Ta replacing Hf (TaHf) in hafnium diantimonide (I4/mcm, tetragonal) (1-in-8 replacement) was studied in PET-MAD-S 1.6 (machine-learned potential), where its substitution energy E_sub equals 1.16 eV.

S replacing Se (SSe) (site 3 of 4) in Pb2SnSe3 (P2/m, monoclinic) (1-in-12 replacement) was studied in PBEsol, where its substitution energy E_sub equals 0.00 eV.